Compound  Space group  System  Functional  Remark  Result
4H-elemental silver  No. 194  -  WC+SOC  -  mean density of states in a window of roughly ±0.2 eV centred on E$_{F}$ 0.280 states/eV per atom; Fermi velocity averaged over the Fermi surface 13.39 10⁵ m/s
rhombohedral ordered Cs$_{1.5}$Li$_{1.5}$As  No. 166  Sn$_{\mathrm{As}}$, 1-in-8 replacement  DFT (r2SCAN)  doubtful: it includes the strain energy of another functional's geometry  ΔE$_{sub}$ 2.1 eV
trigonal In$_{4}$GaAlN$_{6}$ (indium gallium aluminum nitride)  No. 143  neutral N$_{\mathrm{i}}$, 36-site supercell  hybrid DFT (HSE06)  doubtful  theoretical largest gap near E$_{F}$ 0.588 eV
cubic Fr$_{2}$RbLuF$_{6}$ (francium rubidium lutetium fluoride)  No. 225  (110) surface plane, 6.8 Å thick film  DFT (PBEsol)  -  surface energy σ 0.2 J/m²